First-principles data

Compound; Space group; Case; Functional; Remark; Result; experiment
CaTiSe3; Pm-3m; -; HSEsol; -; computed band gap 0.00 eV; -
BiCr2Te6; No. 162; -; LDA; -; E_f -0.06 eV atom⁻¹; -
C6H15Cl3CuN2O; No. 33; -; rVV10; -; magnetization M 0.04 Bohr magnetons per atom; -
C50H56F4N4O2; No. 2; -; rVV10; -; hole effective mass (harmonic mean over directions) 2.617 mₑ; -
Cu3Ni2Zr; No. 191; -; PET-OMat-S (machine-learned potential); -; "second-order elastic constant C44 56.37 GPa; Poisson's ratio from the Hill-averaged bulk and shear moduli 0.316; isotropic aggregate V_P 5.305 km/s; transverse sound velocity v_t of the polycrystalline aggregate 2.751 km/s; Debye temperature derived from elastic moduli 385.7 K"; -
Ru4YSi6; No. 121; -; PBEsol; -; volume 15.9 Å³ per atom; -
Nb2PtSe6; No. 12; pressurized to 2 GPa; GFN1-xTB (tight binding); -; computed band gap 0.00 eV; -
V2U; No. 227; +1.5% [001] uniaxial strain; r²SCAN; -; computed band gap 0.00 eV; -
ZnPbTe2; No. 166; pressurized to 1.5 GPa; r²SCAN; -; ΔV/V_0 -2.751 %; -
Nb3SiC; No. 63; -; PBEsol; -; near-Fermi-level density of states (DOS, window half-width ≈ 0.2 eV) 0.460 states/eV per atom; -
Cr2Ca6O; No. 225; -; PBEsol; not the ground state; magnetization M 1.01 Bohr magnetons per atom; -
Zr3Ti3N; P1; at 6 GPa; r²SCAN; -; "first-shell Zr bond distance (max.) 2.236 Å; ΔV/V_0 -4.506 %"; -
Sn8S5SeTe2; No. 10; -; MACE-MPA-0 (machine-learned potential); -; incompressibility 41 GPa; -
Hf2NiSi3; Fmmm; -; PBEsol; -; near-Fermi-level density of states (DOS, window half-width ≈ 0.4 eV) 0.263 states/eV per atom; -
Ga7NP6; No. 119; -; PBEsol; -; volume 18.6 Å³ per atom; -
Pd4AuSb; No. 166; -; r2SCAN+SOC; -; E_f -0.10 eV atom⁻¹; -
MgMnF6; Fm-3m; spins parallel; HSE12; -; magnetization M 0.38 Bohr magnetons per atom; -
Ga4SbAs3; No. 6; -; PET-OMat-S+D3(BJ) (machine-learned potential); -; energy relative to the P63mc ordering 5.464 meV atom⁻¹; -
AlRuC; No. 11; -; BLYP; -; near-Fermi-level density of states (DOS, window half-width ≈ 0.4 eV) 0.362 states/eV per atom; -
BiAgCa; No. 186; pressurized to 2 GPa; r²SCAN; -; ΔV/V_0 -3.712 %; -
Zn4SrBaO6; No. 12; -; PET-OMat-S (machine-learned potential); -; volume 15.1 Å³ per atom; -
MgAuAs; P63/mmc; -; revTPSS; doubtful: it includes the strain energy of another functional's geometry; E_f -0.22 eV atom⁻¹; -
NiRh3; No. 194; pressurized to 8 GPa; PBEsol; -; magnetization M 0.56 Bohr magnetons per atom; -
AlB2-type TiB2; No. 191; -; r²SCAN; -; E_f -1.12 eV atom⁻¹; formation enthalpy = -328 kJ/mol (298 K, calorimetry)